Computed values

Task: estimate the r²SCAN result for Pt2AlCrO8 (No. 71) (T = 600 K) (remark: metallic, and in good metals electrons carry most of the heat; the lattice part leaves out scattering by electrons, so may be too high).
Answer: κ_lat 20 W/mK, monoisotopic lattice thermal conductivity 20 W/mK, κ_L at 100 nm grain size 13 W/mK, phononic thermal diffusivity 5.3 mm²/s, isochoric heat capacity per unit volume 3.73 MJ/(m³ K) and C_v-weighted anharmonic phonon linewidth as % of frequency 1.6

Task: estimate the r²SCAN result for CaPtSi (No. 198).
Answer: phonon energy at which the cumulative resistivity at 77 K reaches 50% of its total 8.4 meV

Task: estimate the r²SCAN+U result for BaVF4 (No. 63) (remark: has imaginary modes).
Answer: wavenumber of the most imaginary phonon mode -93 1/cm, highest lattice vibrational frequency 600 1/cm and highest LO phonon frequency at Γ 600 1/cm

Q: What does r²SCAN + spin-orbit coupling give for Ti2NiRuSb2 (No. 122) (remark: The undoped crystal's own electrons and holes change the coefficient by 10 μV/K or more up to 10¹⁹ per cm³ at 600 K and up to 10²⁰ at 900 K, and the second set's often at heavier doping and lower temperature too. Those values, of which some even have their sign reversed, hang on the gap, and on giving electrons and holes the same relaxation time. HSE06 gives these bands a gap of 0.75 eV)?
A: The intrinsic carrier density at 300 K is 3.8e+15 per cm³, the intrinsic carrier density at 600 K is 1.4e+18 per cm³ and the intrinsic carrier density at 900 K is 1.5e+19 per cm³.

Task: estimate the r²SCAN result for MgZn3Se4 (No. 215).
Answer: fixed-lattice dE_VBM/dT at 300 K 0.23 meV/K, zero-point renormalization of the valence band maximum at fixed lattice parameters 48 meV and fixed-lattice ΔE_VBM(300 K) 95 meV

Q: What does r²SCAN give for AuPO4 (No. 15)?
A: The vibrational Helmholtz free energy at 50 K is 90 meV atom⁻¹, the vibrational Helmholtz free energy at 100 K is 88 meV atom⁻¹, the vibrational Helmholtz free energy at 200 K is 79 meV atom⁻¹, the vibrational Helmholtz free energy at 298 K is 64 meV atom⁻¹, the vibrational Helmholtz free energy at 600 K is -14 meV atom⁻¹ and the vibrational Helmholtz free energy at 1000 K is -168 meV atom⁻¹.

Task: estimate the r²SCAN result for NaGeSbO5 (No. 15).
Answer: Na a-axis RMS displacement at 298 K 0.128 Å, rms displacement of Na along the b axis at 298 K 0.088 Å, rms thermal displacement of Na atoms parallel to c at 298 K 0.210 Å, Ge a-axis RMS displacement at 298 K 0.064 Å, rms displacement of Ge along the b axis at 298 K 0.059 Å and rms thermal displacement of Ge atoms parallel to c at 298 K 0.068 Å

Q: What does r²SCAN+U give for Ba2CrMoO6 (No. 139)?
A: The highest lattice vibrational frequency is 762 1/cm, the average phonon frequency is 320 1/cm, the θ_D (from mean phonon frequency) is 614 K, the width of the largest phonon bandgap is 74 1/cm, the zero-point energy is 59.5 meV atom⁻¹ and the specific heat capacity at constant volume c_V (T = 298 K) is 0.387 kJ/(kg K).

Task: estimate the r²SCAN result for 6H-perovskite Ba3TiIr2O9.
Answer: vibrational Helmholtz free energy at 50 K 55 meV atom⁻¹, vibrational Helmholtz free energy at 100 K 53 meV atom⁻¹, vibrational Helmholtz free energy at 200 K 41 meV atom⁻¹, vibrational Helmholtz free energy at 298 K 21 meV atom⁻¹, vibrational Helmholtz free energy at 600 K -79 meV atom⁻¹ and vibrational Helmholtz free energy at 1000 K -268 meV atom⁻¹

Task: estimate the r²SCAN result for Y3Pd20P6 (Fm-3m).
Answer: temperature coefficient of resistivity at 300 K 0.36 % per K, electrical resistivity at 77 K 13 uOhm cm, resistivity of a 8 nm nanowire along the most favorable of the three axes at 300 K 93 uOhm cm, current-weighted MFP at 300 K 3.3 nm, Drude scattering time τ at 300 K 8.5 fs and electronic part of the thermal conductivity at 300 K derived from the electrical resistivity via the W–F law 11 W/mK

Q: What does r²SCAN + spin-orbit coupling give for K2CuVSe4 (No. 70) (remark: The undoped crystal's own electrons and holes change the coefficient by 10 μV/K or more up to 10¹⁸ per cm³ at 900 K, and the second set's often at heavier doping and lower temperature too. Those values hang on the gap, and on giving electrons and holes the same relaxation time. r2SCAN usually makes a gap too narrow. HSE06 gives these bands a gap of 1.89 eV)?
A: The intrinsic carrier density at 600 K is 7.3e+15 per cm³ and the intrinsic carrier density at 900 K is 5.9e+17 per cm³.

Task: estimate the HSE06 + spin-orbit coupling result for mobile electrons in C6H4BrCu2N5 (No. 9) (remark: The electrons are so heavy that they may hop rather than move in bands, which the calculation assumes).
Answer: thermopower S with 1e+18 carriers/cm³ at 600 K -760 μV/K, thermopower S with 1e+19 carriers/cm³ at 600 K -561 μV/K, thermopower S with 1e+20 carriers/cm³ at 600 K -363 μV/K and thermopower S with 1e+21 carriers/cm³ at 600 K -166 μV/K